DFT results

transition-state theory on rev-vdW-DF2//r²SCAN+rVV10 gives the reaction HfCl4 → HfCl3* + Cl* at a full inhibitor layer of acetylacetone (enol) (bound by Hacac → C5H7O2* + ½ H2; 2.4 per nm²) on pristine Pt(111) (1.67 nm² cell, gas at 10 Pa) (remark: not checked against measurements; the product can fall back, so it assumes a further step that takes 1 s; with estimated vibrations) a log10 of the net rate per site in s⁻¹, ignoring competing reactions (150 °C) of -10.0, a log10 of the net rate per site in s⁻¹, ignoring competing reactions (250 °C) of -10.5 and a log10 of the net rate per site in s⁻¹, ignoring competing reactions (350 °C) of -10.7.
HSE06 on r²SCAN+rVV10 geometries gives Si:HfO2 in the non-polar Pbcn phase, 6.25% Si on cation sites (stress-free, one quasi-random Hf30Si2O64 cell) (remark: not checked against measurements) an energy relative to the polar Pca21 phase of -24.6 meV per formula unit.
PBEsol + Boltzmann transport with electron-phonon scattering predicts that orthorhombic TaPd2 (space group Immm) (axes a < b < c) (remark: the same calculation in r2SCAN missed its lab check) has a phonon-limited resistivity at 295 K (along a) of 11.0 μΩ cm, a phonon-limited resistivity at 295 K (along b) of 10.6 μΩ cm, a phonon-limited resistivity at 295 K (along c) of 26.9 μΩ cm, a phonon-limited resistivity at 295 K (from the conductivity's mean over directions) of 13.5 μΩ cm and an electron mean free path at 295 K, as ρλ over the phonon-limited resistivity of 6.90 nm.
optB88-vdW//rev-vdW-DF2 predicts that the dissociation of adsorbed Mo(NH2)F into adsorbed Mo(NH)F and H on Mo/N-terminated β-Mo2N(001) (remark: this method puts whole depositions too far uphill) has a reaction energy (each species adsorbed separately) of -0.11 eV.
r²SCAN+rVV10 gives monoclinic (P21/c) ZrO2 with uncompensated vacancies on 1.56% of the O sites (clamped to the polar phase's (111) plane at 0% biaxial strain, in its own lowest orientation, Zr32O63 cell) (remark: not checked against measurements; the monoclinic phase is strongly distorted) a mean static permittivity (at fixed strain) of 26.3, a static permittivity normal to the film (at fixed strain, with its long axis at about 55° to the film's normal, its twofold axis at about 55° to the film's normal and the normal within its acute angle) of 22.6, a mean optical permittivity of 5.06, a lowest principal static permittivity (at fixed strain) of 17.1, a middle principal static permittivity (at fixed strain) of 24.5 and a highest principal static permittivity (at fixed strain) of 37.5.
B2GP-PLYP-D3(BJ)//ωB97X-D3(BJ) predicts that the gas-phase dissociative electron attachment e⁻ + WCl5(OMe2) → WCl4(OMe2) + Cl⁻ (remark: not checked against measurements) has a thermochemical threshold energy at 0 K of -0.64 eV.
r²SCAN+rVV10//rev-vdW-DF2 gives Mo(CH3NCH2)(N(CH3)2) adsorbed on Si-terminated Mo5Si3(110) (remark: the same calculation in rev-vdW-DF2 missed its lab check) a formation energy (against Mo(s), CH4(g), NH3(g) and H2(g)) of 3.30 eV.
PBEsol ΔSCF on r²SCAN+rVV10 geometries gives a surface Ru atom (bonded to 6 Al and 4 Ru, and to 2 C of the adsorbate; 0.2 Å above the adsorbate-free surface's top heavy atom) beside intact adsorbed C2H4 on clean RuAl(110) surface (coverage 1.00 per nm²) (remark: its lab check passed, but had no case like this) a core-level Ru 3d5/2 binding-energy shift (relative to the substrate's own line) of 0.34 eV.
HSE06 (partly with r²SCAN force constants) + T-matrix and Boltzmann transport gives Co_{Al} in α-Al2O3 (space group R-3c) (neutral, 1e20 defects/cm³) (remark: the same calculation in r2SCAN missed its lab check) a lattice thermal conductivity at 300 K (perpendicular to c) of 34.5 W/(m K) and a lattice thermal conductivity at 300 K (along c) of 36.1 W/(m K).
RPBE//r²SCAN+rVV10 predicts that the surface formed by adsorbing HF on bare InP(110) at an areal density of 4.1 nm⁻² (1.47 nm² cell) (remark: a rebuilt layer, which a real surface needn't reach; r2SCAN+rVV10 missed its lab check on level shifts) has a shift of the vacuum level from the unmodified surface (against the potential deep in the slab) of 0.19 eV.
transition-state theory on ωB97M-V//r²SCAN+rVV10 gives TaCl5 adsorbed on methylated amorphous SiO2 with 2.8 Si-CH3/nm² and 1.4 OH/nm² (model of SiOCH) (1.45 nm² cell) (remark: not checked against measurements; one patch of a glass that a learned potential made; the slab may have a lower form) a Arrhenius activation energy of molecular desorption (250 °C) of 0.95 eV, a log10 of the rate constant of molecular desorption in s⁻¹ (150 °C) of 6.2, a log10 of the rate constant of molecular desorption in s⁻¹ (250 °C) of 8.4, a log10 of the rate constant of molecular desorption in s⁻¹ (350 °C) of 9.9 and a log10 of the rate constant of molecular desorption in s⁻¹ (450 °C) of 10.9.
ωB97M-V//ωB97X-D3(BJ) gives the gas-phase dissociation MoCl4(OH)⁺ → MoCl4 + OH⁺ (remark: not checked against measurements) a dissociation energy at 0 K of 6.14 eV.
HSE06 ΔSCF on r²SCAN+rVV10 geometries gives a C atom (bonded to H and 2 O, and to O of the surface) of intact adsorbed HCOOH on bare monoclinic ZrO2(-111) (coverage 0.75 per nm²) (remark: not checked against measurements; at best metastable, as a reacted form is lower) a core-level C 1s binding-energy shift (relative to C bonded to H and 2 O in gaseous HCOOH) of -1.29 eV.
transition-state theory on ωB97M-V//r²SCAN+rVV10 predicts that the reaction OH* + benzotriazole → C6H4N3* + H2O on a-HfO2 with a surface OH coverage of 6.7 per nm² (1.19 nm² cell, gas at 10 Pa) (remark: not checked against measurements; one patch of a glass that a learned potential made; other bonds change too) has a Arrhenius activation energy of desorption of the gaseous product (250 °C) of 1.73 eV and a log10 of the rate constant of desorption of the gaseous product in s⁻¹ (250 °C) of 0.1.
PBE0-D3(BJ) predicts that the gas-phase reaction SnH3(NEtMe) → SnH3(NHMe) + C2H4 has a magnitude of the transition state's imaginary frequency of 1124 cm-1, a C-H distance in the transition state (breaking bond) of 1.698 Å, a N-C distance in the transition state (breaking bond) of 1.553 Å and a N-H distance in the transition state (forming bond) of 1.152 Å.
scalar-relativistic MP2 gives a single gas-phase pair of neutral Mo and La atoms (lowest electronic state found, relative to the separate atoms) (remark: not checked against measurements) an interaction energy (1.5 Å apart) of 22.44 eV.
r²SCAN gives an O atom (bonded to 1 In and 2 Ga; 2.74 Å from the defect) at an O vacancy holding two H (charge 0; as two H on metals; the missing O was bonded to 1 Ga and 2 Zn; nearest metals Ga at 1.8 Å, Zn at 2.0 Å, Zn at 2.8 Å, In at 2.9 Å and Ga at 3.7 Å) in amorphous InGaZnO4 of low density (4.75 g/cm³) (remark: not checked against measurements; a learned potential made the glass; with the core hole its sign may differ) an initial-state O 1s binding-energy shift (relative to its element's mean in the defect-free film) of -0.03 eV and an initial-state O 1s binding-energy shift (relative to the same atom without the defect) of -0.17 eV.
LAK + Boltzmann transport with a constant mean free path predicts that orthorhombic Y3Cu4Ge4 (space group Immm) (r2SCAN structure, axes a < b < c) (remark: not checked against measurements) has a transverse orbital magnetoresistance Δρ/ρ (averaged over three axes, with field times mean free path at 100 T nm) of 1.5 %, a transverse orbital magnetoresistance Δρ/ρ (averaged over three axes, with field times mean free path at 1000 T nm) of 37 %, a longitudinal orbital magnetoresistance Δρ/ρ (averaged over three axes, with field times mean free path at 100 T nm) of 0.49 % and a longitudinal orbital magnetoresistance Δρ/ρ (averaged over three axes, with field times mean free path at 1000 T nm) of 9.6 %.
ωB97M-V//ωB97X-D3(BJ) gives gaseous Mo(EtCp)(NO) (name: (ethylcyclopentadienyl)(nitrosyl)molybdenum) (remark: not checked against measurements; spin-contaminated) an anion vertical detachment energy of 1.48 eV.
DD-PBE0 on HSE06 geometries predicts that C_{Si} in beta-Si3N4 (space group P6_3/m) (charge -3, spin 1/2, about C1 symmetry, nucleus: Si with 4 N at 1.72 to 1.77 Å, 2.92 Å from the atom with the most spin) (remark: this charge is never the stable one) has a net spin on the atom (in its Voronoi cell) of 0.015 electrons.
r²SCAN-D4//ωB97X-D3(BJ) predicts that the product complex of the gas-phase ligand exchange Rh(acac)(cod) + Zn(C2H5)2 → Rh(C2H5)(cod) + Zn(C2H5)(acac) (singlet; acac: acetylacetonate, cod: 1,5-cyclooctadiene) (remark: not checked against measurements) has an enthalpy at 298 K relative to the separated reactants of -80.0 kJ/mol.
transition-state theory on r²SCAN+rVV10 predicts that the reaction In (adatom) + Al (top layer) → In (top layer) + Al (adatom) (an adatom's exchange into the top layer) on clean AlAs(110) (1.36 nm² cell) (remark: not checked against measurements) has a log10 of the rate constant of crossing the barrier in s⁻¹ (400 °C) of 0.3, a log10 of the rate constant of crossing the barrier in s⁻¹ (550 °C) of 2.6 and a log10 of the rate constant of crossing the barrier in s⁻¹ (700 °C) of 4.2.
r²SCAN predicts that the H_{i}-v_{Si} associate in diamond cubic Si (charge +1, C3v symmetry, local vibrational mode: the highest of 2, mainly a stretch of Si-H) has an isotope shift of the harmonic wavenumber (D in place of the defect's H) of -617.8 cm-1, a harmonic H/D wavenumber ratio (D in place of the defect's H) of 1.392 and an isotope shift of the harmonic wavenumber (³⁰Si in place of ²⁸Si at a Si 1.48 Å from the defect's H) of -2.3 cm-1.
r²SCAN predicts that an O atom (bonded to 2 In, 1 Ga and 1 Zn; 3.05 Å from the defect) at interstitial H (charge +1; as a hydroxyl; nearest metals Zn at 2.2 Å, Ga at 2.4 Å, Zn at 2.4 Å, In at 2.6 Å and In at 2.8 Å) in amorphous indium gallium zinc oxide with an atomic ratio of In:Ga:Zn = 2:1:1 (remark: not checked against measurements; a learned potential made the glass; without the cell's charged background, about 0.2 eV higher per unit of positive charge; with the core hole its sign may differ) has an initial-state O 1s binding-energy shift (relative to its element's mean in the defect-free film) of 0.21 eV and an initial-state O 1s binding-energy shift (relative to the same atom without the defect) of 0.16 eV.